DFT results

crystal & space group & method & result \\
\hline
KBrCl & C2/m & r²SCAN+rVV10 & electron effective mass m$_{e}$* at 19° from a 0.63 m0; effective mass of electrons along the crystallographic b axis 6.6 m0; m$_{e}$* at 19° from the ab-plane normal 31 m0 \\
Bi$_{2}$Na$_{8}$Se & Immm & r²SCAN+rVV10 & a-axis electron effective mass 0.076 m0; effective mass of electrons along the crystallographic b axis 0.078 m0; electron effective mass along the c axis 0.12 m0 \\
FrTlNiF6 & Imma & r²SCAN+U & effective mass of electrons along the crystallographic b axis 0.70 m0; a-axis electron effective mass 0.80 m0; electron effective mass along the c axis 0.89 m0 \\
Li2Ca3MgSi2N6 & C2/m & r2SCAN meta-GGA & effective mass of electrons along the crystallographic b axis 0.36 m0; electron effective mass m* along a direction tilted 8° from the reciprocal axis a* 3.5 m0; conduction-band effective mass at 8° from the c axis 16 m0 \\
Ag$_{2}$H$_{3}$N$_{11}$ & P2$_{1}$/c & r2SCAN meta-GGA & conduction-band effective mass at 12° from the c axis 9.8 m0; effective mass of electrons along the crystallographic b axis 16 m0; electron effective mass m* along a direction tilted 12° from the reciprocal axis a* 26 m0 \\
Br$_{8}$Cd$_{3}$Cu$_{2}$ & C2/m & r²SCAN+rVV10 & effective mass of electrons along the crystallographic b axis 0.26 m0; electron effective mass along the c axis 0.26 m0; effective electron mass along a* 0.31 m0 \\
Cu$_{2}$GeSe$_{4}$Sr & Pmn2$_{1}$ & r²SCAN+rVV10 & electron effective mass along the c axis 0.15 m0; a-axis electron effective mass 0.19 m0; effective mass of electrons along the crystallographic b axis 0.19 m0 \\
Pr2ZrSe5 & Pnma & r2SCAN meta-GGA & effective mass of electrons along the crystallographic b axis 0.45 m0; a-axis electron effective mass 0.85 m0; electron effective mass along the c axis 0.88 m0 \\
Cs$_{2}$H$_{6}$LiRu & P-3m1 & r2SCAN meta-GGA & electron mass m* in the basal (ab) plane 7.5 m0; electron effective mass along the c axis 12 m0 \\
Ru$_{4}$SnZr$_{3}$ & R-3m & r2SCAN meta-GGA & electron mass m* in the basal (ab) plane 0.39 m0; electron effective mass along the c axis 0.40 m0 \\
I$_{5}$K$_{4}$Tl & I4/m & r²SCAN+rVV10 & electron effective mass along the c axis 0.16 m0 \\
ordered Sn$_{0.25}$Ge$_{0.75}$O$_{2}$ & Immm & r2SCAN meta-GGA & a-axis electron effective mass 0.22 m0; effective mass of electrons along the crystallographic b axis 0.26 m0; electron effective mass along the c axis 0.28 m0 \\